DFT results

[r2SCAN+SOC] AgCuHgGeTe4 (I-4), In incorporated on the Ge sublattice (In(Ge)), 1 in 4 (remark: doubtful: it includes the strain energy of another functional's geometry): substitution energy = -0.90 eV
[r2SCAN+SOC] L10 VIr, Sb incorporated on the Ir sublattice (Sb(Ir)), 1 in 16: substitution energy = 0.96 eV
[r²SCAN] Cu3AsS4 (Pmn21), Ga substituting for Cu (site 1 of 2), 1 in 12: substitution energy = -0.06 eV
[r2SCAN+SOC] IrGe4 (P3_121), Sn incorporated on the Ge sublattice (Sn(Ge)) (site 2 of 3), 1 in 24 (remark: doubtful: it includes the strain energy of another functional's geometry): substitution energy = 0.15 eV
[HSE06] Ta2Si (I4/mcm), Mn incorporated on the Si sublattice (Mn(Si)), 1 in 8 (remark: doubtful: it includes the strain energy of another functional's geometry): substitution energy = 2.91 eV
[BEEF-vdW] CoAl2 (P4/mmm), Zn substituting for Al, 1 in 16 (remark: doubtful: it includes the strain energy of another functional's geometry): substitution energy = 0.43 eV
[PBEsol] La4RhIn (C2/c), Cd incorporated on the In sublattice (Cd(In)), 1 in 4: substitution energy = 0.55 eV
[PET-MAD-S 1.6 (machine-learned potential)] 6R-TaSe2, Au incorporated on the Ta sublattice (Au(Ta)) (site 1 of 2), 1 in 8 (remark: doubtful: it includes the strain energy of another functional's geometry): substitution energy = 3.05 eV
[r²SCAN] ordered Cd0.5Zn0.5O (P2), In incorporated on the Cd sublattice (In(Cd)) (site 2 of 2), 1 in 6: substitution energy = -0.65 eV
[HSE06] Bi2Te3-type In2Te3, Y incorporated on the In sublattice (Y(In)), 1 in 14 (remark: doubtful: it includes the strain energy of another functional's geometry): substitution energy = -3.67 eV
[r²SCAN] SrNiCuGa (R3m), Li incorporated on the Cu sublattice (Li(Cu)), 1 in 8: substitution energy = 0.18 eV
[PBEsol] SnSb2Te4 (R-3m), Y incorporated on the Sb sublattice (Y(Sb)), 1 in 8 (remark: doubtful: it includes the strain energy of another functional's geometry): substitution energy = -3.09 eV
[AM05] ordered Ga0.125Al0.875As (Amm2), Si incorporated on the Al sublattice (Si(Al)) (site 4 of 4), 1 in 21 (remark: doubtful: it includes the strain energy of another functional's geometry): substitution energy = 1.65 eV
[HSE06] Cd6S2Se3Te (Cm), Bi incorporated on the Se sublattice (Bi(Se)) (site 2 of 3), 1 in 9 (remark: doubtful: it includes the strain energy of another functional's geometry): substitution energy = 2.62 eV
[r²SCAN] hexagonal YSi2, vanadium incorporated on the Si sublattice, 1 in 24 (remark: doubtful): substitution energy = -0.20 eV
[r²SCAN] Ni2SiO4 spinel, Sc incorporated on the Ni sublattice (Sc(Ni)), 1 in 16: substitution energy = -4.38 eV
[r²SCAN] ordered Hg0.4Zn0.6S (Cm), Ga incorporated on the Zn sublattice (Ga(Zn)) (site 3 of 3), 1 in 9: substitution energy = 1.13 eV
[r²SCAN] NbIr (P4/mmm), Li incorporated on the Nb sublattice (Li(Nb)), 1 in 16: substitution energy = 1.09 eV
[LDA] CuCoGaO4 (Imma), Rh incorporated on the Co sublattice (Rh(Co)), 1 in 4 (remark: not the ground state; doubtful: it includes the strain energy of another functional's geometry): substitution energy = 1.82 eV
[OFR2] SrPtPd2As (C2/m), Y incorporated on the Sr sublattice (Y(Sr)), 1 in 6 (remark: doubtful: it includes the strain energy of another functional's geometry): substitution energy = -0.69 eV
[BLYP] CuBC4N4 (P-43m), Br incorporated on the Cu sublattice (Br(Cu)), 1 in 4 (remark: doubtful: it includes the strain energy of another functional's geometry): substitution energy = 3.16 eV
[HSE06] BaAu3Si (P2_1/m), Pb incorporated on the Si sublattice (Pb(Si)), 1 in 6: substitution energy = 0.77 eV
[r²SCAN] Al6C3N2 (R-3m), H substituting for C (4-fold site), 1 in 9 (remark: doubtful): substitution energy = 2.51 eV
[r²SCAN] Ba2GaNbO6 (P4/mmm), N substituting for O (next to 1 Ga and 1 Nb), 1 in 24: substitution energy = 5.46 eV